## PbHgSe [P4/nmm]
PBEsol results
remark: doubtful
reflectance (589 nm): 58.37 %
refractive index at 589 nm: 5.253
imaginary part of the refractive index at 589 nm: 3.372
imaginary part of the refractive index at 193 nm: 1.393